Calculated properties

ordered In$_{0.5}$Sc$_{0.5}$N (P3m1, No. 156); r2SCAN; atomic volume 15.0 Å³/atom
MgGeN2 (P3m1), +1.6% uniaxial strain along [0001]; PW91; atomic volume 12.7 Å³/atom
Au$_2$CuSn$_3$ (P$\bar{3}$m1, No. 164), +0.75% uniaxial strain along [0001]; PBEsol; atomic volume 21.1 Å³/atom
Bi3Se2S (P-3m1); LDA; atomic volume 26.2 Å³/atom